When a sheet of CdP2SnS6 (R-3) (1 layer) is calculated with PET-OMAD-S (machine-learned potential) (remark: doubtful: it includes the strain energy of another functional's geometry), the cleaving energy is 0.03 J/m^2.